DFT results

Ni at the (11-22)[1-100] symmetric tilt boundary in hexagonal close-packed Ru (occupying Ru lattice sites, 4.23 solutes per nm²) was studied in r2SCAN + Landauer transport (remark: this method missed its lab check on pure metals' clean boundaries; may not be converged), where its specific resistance added to the clean boundary's equals 0.109 fΩ m², its specific resistance equals 0.501 fΩ m², its mean electron reflection probability equals 45.7 % and its Landauer conductance per area equals 0.9117 ×10¹⁵ S/m².
Within LAK + Landauer transport, P at the Σ3 (112)[1-10] symmetric tilt grain boundary in fcc Cu (substituting for Cu, 6.39 solute atoms per nm²) (remark: the same calculation in r2SCAN missed its lab check on pure metals' clean boundaries; may not be converged) is found to have a specific resistance added to the clean boundary's of 0.58 fΩ m², a specific resistance of 0.690 fΩ m², a mean electron reflection probability of 43.7 % and a Landauer conductance per area of 0.6332 ×10¹⁵ S/m².
Within r2SCAN + Landauer transport, O at the asymmetric 35.4° grain boundary (1 -4 1)/(-11 -4 5) (Σ27) in bcc Mo (minimum-energy arrangement found, solute density 1.58 atoms nm⁻²) (remark: this method missed its lab check on pure metals' clean boundaries; the solute changed the boundary's structure) is found to have a specific resistance added to the clean boundary's of 0.109 fΩ m², a specific resistance of 1.05 fΩ m², a mean electron reflection probability (incident from the (1 -4 1) grain) of 56.6 %, a mean electron reflection probability (incident from the (-11 -4 5) grain) of 55.9 % and a Landauer conductance per area of 0.5338 ×10¹⁵ S/m².
Mg segregated at the fcc Rh Σ5 (210)[001] symmetric tilt GB (occupying Rh lattice sites, 3.1 solutes per nm²) was studied in PBEsol + Landauer transport (remark: the same calculation in r2SCAN missed its lab check on pure metals' clean boundaries; may not be converged), where its specific resistance added to the clean boundary's equals 0.15 fΩ m², its specific resistance equals 0.467 fΩ m², its mean electron reflection probability equals 52.3 % and its Landauer conductance per area equals 1.118 ×10¹⁵ S/m².